Computed values

orthorhombic LuTa3O9 [Pnma], T = 300 K by r2SCAN meta-GGA => median free path (heat carriers) 24 nm, median speed (heat carriers) 2.5 km/s, median lifetime (heat carriers) 8.1 ps
wurtzite BP, conduction electrons by HSE06 + spin-orbit coupling => highest power factor over relaxation time (300 K) 16 ×10¹⁰ W/(m K² s), highest power factor over relaxation time (600 K) 58 ×10¹⁰ W/(m K² s), highest power factor over relaxation time (900 K) 120 ×10¹⁰ W/(m K² s)
triclinic RbY(SeO3)Cl2 [P-1], holes by r2SCAN + spin-orbit coupling (remark: The holes are so heavy that they may hop rather than move in bands, which the calculation assumes) => Seebeck coefficient at 600 K (doping 1e+18 per cm³) 794 μV/K, Seebeck coefficient at 600 K (doping 1e+19 per cm³) 595 μV/K, Seebeck coefficient at 600 K (doping 1e+20 per cm³) 397 μV/K, Seebeck coefficient at 600 K (doping 1e+21 per cm³) 202 μV/K
kyawthuite (BiSbO4) by r2SCAN meta-GGA => highest phonon frequency 782 cm-1, mean phonon frequency 351 cm-1, Debye temperature of the mean phonon frequency 674 K, widest phonon gap 33 cm-1, zero point energy 65.4 meV/atom, isochoric specific heat at 298 K 0.291 J/(g K)
hexagonal Pr3TiSb5 [P6_3/mcm] by r2SCAN meta-GGA => resistivity rise at 300 K 0.35 % per K, resistivity at 77 K 11 μΩ cm, resistivity of 8nm wire along best of three axes at 300 K 37 μΩ cm, current weighted mean free path at 300 K 6.1 nm, Drude lifetime at 300 K 8.5 fs, electronic thermal conductivity by Wiedemann Franz at 300 K 14 W/(m K)
orthorhombic Ca2GeP2 [Cmc2_1] by r2SCAN meta-GGA (remark: signs depend on the cell's orientation) => Pockels coefficient (r33) -3.36 pm/V, Pockels coefficient (r51) -1.51 pm/V, Pockels coefficient (r42) -1.22 pm/V, Pockels coefficient (r23) -0.55 pm/V, Pockels coefficient (r13) -0.48 pm/V
orthorhombic NbOF3 [Cmcm] by HSE06 hybrid DFT => electronic permittivity 3.21, refractive index 1.79, birefringence 0.311, reflectance below the gap 0.081, electronic polarisability 6.49 Å³ per formula unit
monoclinic CdSnAsP [Cc] by r2SCAN+rVV10 => theoretical band gap 0.38 eV
monoclinic Sr2PtInO6 [P2_1/c] by r2SCAN meta-GGA => mean on site force constant (Sr) 105 N/m, mean on site force constant (Pt) 662 N/m, mean on site force constant (In) 243 N/m, mean on site force constant (O) 161 N/m
hexagonal PrAuSn [P6_3mc] by HSE06 hybrid DFT => undoped Seebeck coefficient (a, 300 K) -15 μV/K, undoped Seebeck coefficient (a, 600 K) -11 μV/K, undoped Seebeck coefficient (a, 900 K) -6 μV/K, undoped Seebeck coefficient (c, 300 K) -62 μV/K, undoped Seebeck coefficient (c, 600 K) -71 μV/K, undoped Seebeck coefficient (c, 900 K) -68 μV/K
SmRh4B4 [P42/nmc] by r2SCAN meta-GGA => rms displacement at 298 K (Sm, c) 0.063 Å, rms displacement at 298 K (Sm, perpendicular to c) 0.071 Å, rms displacement at 298 K (Rh, c) 0.067 Å, rms displacement at 298 K (Rh, perpendicular to c) 0.066 Å, rms displacement at 298 K (B, c) 0.084 Å, rms displacement at 298 K (B, perpendicular to c) 0.080 Å
monoclinic SrCl2·2H2O [C2/c] by r2SCAN+rVV10 => vibrational free energy (50 K) 160 meV/atom, vibrational free energy (100 K) 158 meV/atom, vibrational free energy (200 K) 147 meV/atom, vibrational free energy (298 K) 130 meV/atom, vibrational free energy (600 K) 46 meV/atom, vibrational free energy (1000 K) -111 meV/atom
cubic Cs2SrPuO6 [Fm-3m], T = 300 K by r2SCAN meta-GGA => frequency below which heat is carried in 100 nm grains (50%) 55 cm-1, frequency below which heat is carried in 100 nm grains (90%) 424 cm-1
trigonal SrMg2S3 [P-3m1], T = 600 K by r2SCAN meta-GGA => lattice thermal conductivity 1.9 W/(m K), isotopically pure lattice thermal conductivity 1.9 W/(m K), lattice thermal conductivity in 100 nm grains 1.6 W/(m K), lattice thermal diffusivity 0.97 mm²/s, isochoric heat capacity 1.96 MJ/(m³ K), heat capacity weighted anharmonic linewidth percent of frequency 6.3
tetragonal Ba3Hf2O5S2 [I4/mmm] by r2SCAN meta-GGA => mean phonon frequency (Ba) 103 cm-1, mean phonon frequency (Hf) 149 cm-1, mean phonon frequency (O) 357 cm-1, mean phonon frequency (S) 239 cm-1
monoclinic GaAlSe3 [Cc], holes by HSE06 + spin-orbit coupling => Seebeck coefficient at 300 K (doping 1e+18 per cm³) 556 μV/K, Seebeck coefficient at 300 K (doping 1e+19 per cm³) 361 μV/K, Seebeck coefficient at 300 K (doping 1e+20 per cm³) 188 μV/K, Seebeck coefficient at 300 K (doping 1e+21 per cm³) 67 μV/K